* Zr₂PdGa₃ [#8]: r2SCAN unscreened plasma frequency 3.39 eV, rms electron group velocity at E_F 4.30 ×10⁵ m/s, figure of merit ρ_0λ 18.9 ×10⁻¹⁶ Ω m², lowest free-carrier plasma energy 3.07 eV, Drude plasma energy (maximum over directions) 3.93 eV, product of bulk resistivity and mean free path (ρ_0λ) along the optimal axis 14.5 ×10⁻¹⁶ Ω m²
* Ag₂CuSiSe₄ [#82]: r2SCAN unscreened plasma frequency 2.17 eV, rms electron group velocity at E_F 1.98 ×10⁵ m/s, figure of merit ρ_0λ 23.3 ×10⁻¹⁶ Ω m², lowest free-carrier plasma energy 2.00 eV, Drude plasma energy (maximum over directions) 2.25 eV, product of bulk resistivity and mean free path (ρ_0λ) along the optimal axis 20.7 ×10⁻¹⁶ Ω m²
* Pd6Cu2Au [Fmmm]: r2SCAN unscreened plasma frequency 5.81 eV, rms electron group velocity at E_F 4.67 ×10⁵ m/s, figure of merit ρ_0λ 8.49 ×10⁻¹⁶ Ω m², lowest free-carrier plasma energy 5.54 eV, Drude plasma energy (maximum over directions) 6.10 eV, product of bulk resistivity and mean free path (ρ_0λ) along the optimal axis 7.40 ×10⁻¹⁶ Ω m²
* VMnAlB₂ [#38]: r2SCAN unscreened plasma frequency 2.55 eV, rms electron group velocity at E_F 2.12 ×10⁵ m/s, figure of merit ρ_0λ 19.0 ×10⁻¹⁶ Ω m², lowest free-carrier plasma energy 1.50 eV, Drude plasma energy (maximum over directions) 3.07 eV, product of bulk resistivity and mean free path (ρ_0λ) along the optimal axis 14.6 ×10⁻¹⁶ Ω m²
* MnPt₂Ga₂ [#59]: r2SCAN unscreened plasma frequency 5.24 eV, rms electron group velocity at E_F 7.10 ×10⁵ m/s, figure of merit ρ_0λ 13.9 ×10⁻¹⁶ Ω m², lowest free-carrier plasma energy 4.75 eV, Drude plasma energy (maximum over directions) 5.54 eV, product of bulk resistivity and mean free path (ρ_0λ) along the optimal axis 12.2 ×10⁻¹⁶ Ω m²
* Mn₂CoIr₉ [#123]: r2SCAN unscreened plasma frequency 4.41 eV, rms electron group velocity at E_F 3.36 ×10⁵ m/s, figure of merit ρ_0λ 9.74 ×10⁻¹⁶ Ω m², lowest free-carrier plasma energy 3.03 eV, Drude plasma energy (maximum over directions) 4.95 eV, product of bulk resistivity and mean free path (ρ_0λ) along the optimal axis 7.79 ×10⁻¹⁶ Ω m²
* Pd₈PTe₂ [#12]: r2SCAN unscreened plasma frequency 3.68 eV, rms electron group velocity at E_F 4.39 ×10⁵ m/s, figure of merit ρ_0λ 16.8 ×10⁻¹⁶ Ω m², lowest free-carrier plasma energy 2.68 eV, Drude plasma energy (maximum over directions) 4.10 eV, product of bulk resistivity and mean free path (ρ_0λ) along the optimal axis 13.9 ×10⁻¹⁶ Ω m²
* Ni₃Pt [#44]: r2SCAN unscreened plasma frequency 5.47 eV, rms electron group velocity at E_F 3.84 ×10⁵ m/s, figure of merit ρ_0λ 8.40 ×10⁻¹⁶ Ω m², lowest free-carrier plasma energy 4.94 eV, Drude plasma energy (maximum over directions) 6.15 eV, product of bulk resistivity and mean free path (ρ_0λ) along the optimal axis 6.39 ×10⁻¹⁶ Ω m²
* Mn2Pd3Ga [Cmmm]: r2SCAN unscreened plasma frequency 3.72 eV, rms electron group velocity at E_F 4.64 ×10⁵ m/s, figure of merit ρ_0λ 17.6 ×10⁻¹⁶ Ω m², lowest free-carrier plasma energy 2.43 eV, Drude plasma energy (maximum over directions) 4.93 eV, product of bulk resistivity and mean free path (ρ_0λ) along the optimal axis 11.1 ×10⁻¹⁶ Ω m²
* YGa2 [Imma]: r2SCAN unscreened plasma frequency 4.11 eV, rms electron group velocity at E_F 5.14 ×10⁵ m/s, figure of merit ρ_0λ 15.9 ×10⁻¹⁶ Ω m², lowest free-carrier plasma energy 3.76 eV, Drude plasma energy (maximum over directions) 4.70 eV, product of bulk resistivity and mean free path (ρ_0λ) along the optimal axis 11.4 ×10⁻¹⁶ Ω m²
* Fe₃Co₅ [#166]: r2SCAN unscreened plasma frequency 7.00 eV, rms electron group velocity at E_F 5.36 ×10⁵ m/s, figure of merit ρ_0λ 7.83 ×10⁻¹⁶ Ω m², lowest free-carrier plasma energy 7.00 eV, Drude plasma energy (maximum over directions) 7.01 eV, product of bulk resistivity and mean free path (ρ_0λ) along the optimal axis 7.68 ×10⁻¹⁶ Ω m²
* LaAuSi [P63/mmc]: r2SCAN unscreened plasma frequency 2.50 eV, rms electron group velocity at E_F 4.13 ×10⁵ m/s, figure of merit ρ_0λ 36.2 ×10⁻¹⁶ Ω m², lowest free-carrier plasma energy 1.51 eV, Drude plasma energy (maximum over directions) 2.87 eV, product of bulk resistivity and mean free path (ρ_0λ) along the optimal axis 28.9 ×10⁻¹⁶ Ω m²
* LaSc₂Ga₃ [#123]: r2SCAN unscreened plasma frequency 3.35 eV, rms electron group velocity at E_F 4.62 ×10⁵ m/s, figure of merit ρ_0λ 21.7 ×10⁻¹⁶ Ω m², lowest free-carrier plasma energy 1.88 eV, Drude plasma energy (maximum over directions) 3.88 eV, product of bulk resistivity and mean free path (ρ_0λ) along the optimal axis 16.3 ×10⁻¹⁶ Ω m²
* LaIr₂GaP [#129]: r2SCAN unscreened plasma frequency 4.22 eV, rms electron group velocity at E_F 4.65 ×10⁵ m/s, figure of merit ρ_0λ 13.4 ×10⁻¹⁶ Ω m², lowest free-carrier plasma energy 3.60 eV, Drude plasma energy (maximum over directions) 4.51 eV, product of bulk resistivity and mean free path (ρ_0λ) along the optimal axis 11.6 ×10⁻¹⁶ Ω m²
* Y₂AuSi [#38]: r2SCAN unscreened plasma frequency 2.71 eV, rms electron group velocity at E_F 4.47 ×10⁵ m/s, figure of merit ρ_0λ 31.3 ×10⁻¹⁶ Ω m², lowest free-carrier plasma energy 1.90 eV, Drude plasma energy (maximum over directions) 3.85 eV, product of bulk resistivity and mean free path (ρ_0λ) along the optimal axis 16.9 ×10⁻¹⁶ Ω m²
* ScZr₂Pt₉ [#123]: r2SCAN unscreened plasma frequency 3.25 eV, rms electron group velocity at E_F 4.53 ×10⁵ m/s, figure of merit ρ_0λ 24.6 ×10⁻¹⁶ Ω m², lowest free-carrier plasma energy 2.97 eV, Drude plasma energy (maximum over directions) 3.38 eV, product of bulk resistivity and mean free path (ρ_0λ) along the optimal axis 23.9 ×10⁻¹⁶ Ω m²
* Na₂Ag₂HfTe₄ [#12]: r²SCAN+rVV10 unscreened plasma frequency 0.37 eV, rms electron group velocity at E_F 2.26 ×10⁵ m/s, figure of merit ρ_0λ 856 ×10⁻¹⁶ Ω m², lowest free-carrier plasma energy 0.17 eV, Drude plasma energy (maximum over directions) 0.57 eV, product of bulk resistivity and mean free path (ρ_0λ) along the optimal axis 405 ×10⁻¹⁶ Ω m²
* HfNb₈B₁₂ [#71]: r2SCAN unscreened plasma frequency 4.61 eV, rms electron group velocity at E_F 5.84 ×10⁵ m/s, figure of merit ρ_0λ 14.3 ×10⁻¹⁶ Ω m², lowest free-carrier plasma energy 3.93 eV, Drude plasma energy (maximum over directions) 5.14 eV, product of bulk resistivity and mean free path (ρ_0λ) along the optimal axis 11.2 ×10⁻¹⁶ Ω m²
* Sr2YCu3O7 [Pmmm]: r2SCAN unscreened plasma frequency 2.40 eV, rms electron group velocity at E_F 3.85 ×10⁵ m/s, figure of merit ρ_0λ 34.6 ×10⁻¹⁶ Ω m², lowest free-carrier plasma energy 0.67 eV, Drude plasma energy (maximum over directions) 3.49 eV, product of bulk resistivity and mean free path (ρ_0λ) along the optimal axis 17.5 ×10⁻¹⁶ Ω m²
* ordered MgIn₁.₅Ga₀.₅ [#25]: r2SCAN unscreened plasma frequency 8.19 eV, rms electron group velocity at E_F 12.0 ×10⁵ m/s, figure of merit ρ_0λ 9.25 ×10⁻¹⁶ Ω m², lowest free-carrier plasma energy 7.46 eV, Drude plasma energy (maximum over directions) 8.73 eV, product of bulk resistivity and mean free path (ρ_0λ) along the optimal axis 8.24 ×10⁻¹⁶ Ω m²
* Ti₂VB₆ [#191]: r2SCAN unscreened plasma frequency 5.36 eV, rms electron group velocity at E_F 5.73 ×10⁵ m/s, figure of merit ρ_0λ 10.1 ×10⁻¹⁶ Ω m², lowest free-carrier plasma energy 5.34 eV, Drude plasma energy (maximum over directions) 5.41 eV, product of bulk resistivity and mean free path (ρ_0λ) along the optimal axis 9.87 ×10⁻¹⁶ Ω m²
* Sc6Rh5Pt [Cmmm]: r2SCAN unscreened plasma frequency 4.49 eV, rms electron group velocity at E_F 5.53 ×10⁵ m/s, figure of merit ρ_0λ 14.6 ×10⁻¹⁶ Ω m², lowest free-carrier plasma energy 4.09 eV, Drude plasma energy (maximum over directions) 4.73 eV, product of bulk resistivity and mean free path (ρ_0λ) along the optimal axis 13.3 ×10⁻¹⁶ Ω m²
* LaCu₂Ge₂ [#129]: r2SCAN unscreened plasma frequency 4.46 eV, rms electron group velocity at E_F 6.24 ×10⁵ m/s, figure of merit ρ_0λ 16.4 ×10⁻¹⁶ Ω m², lowest free-carrier plasma energy 3.79 eV, Drude plasma energy (maximum over directions) 4.76 eV, product of bulk resistivity and mean free path (ρ_0λ) along the optimal axis 14.4 ×10⁻¹⁶ Ω m²
* antiperovskite Ti₃InN: r2SCAN unscreened plasma frequency 1.00 eV, rms electron group velocity at E_F 1.27 ×10⁵ m/s, figure of merit ρ_0λ 67.7 ×10⁻¹⁶ Ω m²